3C-aluminium nitride by WC (remark: doubtful: it includes the strain energy of another functional's geometry) => relative energy vs. the wurtzite polymorph 22.30 meV/atom
zinc-blende boron monophosphide (F4̄3m, #216) by DFT (r2SCAN) => relative energy vs. the wurtzite polymorph -13.89 meV/atom